Calculated properties

We ran r2SCAN on the KI₃ (010) surface (Pnma) and found that its γ_surf is 0.07 J m⁻².
We ran HSE06 on MnAsO₄ (P2₁/c) (remark: without scattering by spins) and found that its κL along a at room temperature (HSE06, BTE) is 3.55 W/m·K, its κL along b at room temperature (BTE, HSE06) is 3.07 W/m·K, its κL along c at room temperature (HSE06, phonon BTE) is 3.65 W/m·K, its isotopically pure mean κL at room temperature (HSE06, BTE) is 3.02 W/m·K and its lattice thermal conductivity along the most conductive direction at room temperature from the Boltzmann transport equation with HSE06 is 4.15 W/m·K.
We ran an optimally tuned hybrid with spin-orbit coupling on ZnSe (P6₃mc) and found that its calculated Eg is 2.99 eV. As measured, ZnSe (cubic, F-43m) has a band gap of 2.6 eV.
We ran HSE06 on Mg₃SeS₂ (P3̄m1) and found that its calculated smallest direct gap is 3.88 eV.
We ran PBEsol on Hf₂NiGa₃ (R3̄m) and found that its shear modulus is 84 GPa and its Young's modulus of elasticity is 212 GPa.
When the Nd₃Bi₂Se (101̄3) surface (P3̄m1) is calculated with r2SCAN+rVV10, the workfunction is 3.34 eV.
We ran r2SCAN+U on CaVSi2O6 (C2/c) and found that its ρ_calc is 3.57 g/cm3 and its decomposition energy (negative if stable) is -10 meV per atom.
We ran HSE06 on AlMoO₃ (P2₁/m) and found that its mean free path above which phonons carry half of the heat at room temperature (Boltzmann transport, HSE06) is 50.4 nm and its four-phonon scattering fraction for heat-carrying phonons at room temperature (BTE, HSE06) is 2.8 %.
When MgPd6Cu2 (P42/mnm) is calculated with r2SCAN, the r2SCAN resistivity of a square wire of width 8 nm at room temperature is 22.3 μΩ·cm.
When SmAl₃(BO₃)₄ (R32) is calculated with HSE06 (remark: 4f levels left out), the calculated Eg is 7.26 eV.
We ran Meep, on r2SCAN with the gap of HSE06 on pyrochlore Y₂Pt₂O₇ (gap: HSE06, wavelength: 225, period: 100, width: 30, height: 150) and found that its wire-grid polarizer extinction ratio at 225 nm is 43.4 dB and its WGP transmittance at 225 nm is 33 %.
When NdScSb (I4/mmm) is calculated with r2SCAN, from the optical spectrum, the conduction-electron plasma energy is 1.97 eV.
We ran r2SCAN on Sr2AgIn3 (P3m1) and found that its atomic volume is 29.4 Å³ per atom.
We ran r2SCAN on Hf₄SbN₃ (P6₃/mmc) and found that its atomic volume is 14.0 Å³ per atom.
We ran r2SCANh on Ti₃SnO₈ (P2) and found that its net magnetization is 0.00 μB per atom.
When Ge₂Sb₂Se₅ (P3̄m1) (start: r²SCAN) is calculated with G0W0 from r2SCAN, the G0W0-corrected r2SCAN minimum direct band gap is 0.51 eV and the ΔEg (direct minus fundamental, G0W0 from r²SCAN) is 0.00 eV.
When YRuGa₂ (Pnma) is calculated with PBEsol, the ρ_calc is 7.55 g/cm3, the decomposition energy (negative if stable) is 22 meV per atom and the DOS at the Fermi level is 0.45 per eV per atom.
We ran r2SCAN on MgNb₂O₆ (P4₂/mnm) and found that its net magnetization is 0.00 μB per atom.
When La4O4Se2S (Amm2) is calculated with HSE06, the calculated smallest direct gap is 2.53 eV and the calculated Eg (with SOC) is 2.47 eV.
When spinel CdAl₂S₄ (Fd3̄m) is calculated with HSE06 with spin-orbit coupling where it matters, at 300 K, the HSE06 hole DOS mass is 4.02 m₀.
We ran r2SCAN+rVV10 on the (10-13) surface of Nb2VB6 (P6/mmm) and found that its γ_surf is 2.24 J m⁻².
When Ba2Zn3F10 (C2/m) is calculated with the Bethe-Salpeter equation (on r2SCAN's bands, from G0W0's gap), the calculated E_opt (lowest bright exciton, QP gap from G0W0) is 8.71 eV.
We ran HSE06+D3 on ordered Hg₀.₅Cd₀.₅Te (R3m) and found that its low-frequency dielectric constant is 13.1.
When AcPt₂In₄ (Pnma) is calculated with PBEsol, the ρ_calc is 11.45 g/cm3, the decomposition energy (negative if stable) is -11 meV per atom and the DOS at the Fermi level is 0.37 per eV per atom.